* adsorbed N₂ on Rh(100): r²SCAN+rVV10//rev-vdW-DF2 (remark: the same calculation in rev-vdW-DF2 missed its lab check) adsorption energy (negative if bound) -0.94 eV, formation energy (against NH3(g) and H2(g)) 1.05 eV
* H₂O on the (111) face of iridium precovered by N,N′-dimethylacetamidinate at 2.5 per nm², 1.61 nm² cell, Me-amd: N,N'-dimethylacetamidinate: rev-vdW-DF2 (remark: this method missed its lab check on clean surfaces) adsorption energy (negative if bound) -0.57 eV
* I(ads) on Ru(0001) with an existing C₂H₅ coverage of 4.9 nm⁻², 1.02 nm² cell: rev-vdW-DF2 (remark: this method missed its lab check on clean surfaces; the layer has a lower arrangement that the search missed; the search may have missed a lower arrangement of the layer) adsorption energy (negative if bound) -3.41 eV, change in adsorption energy from the clean surface (positive if weaker) 0.29 eV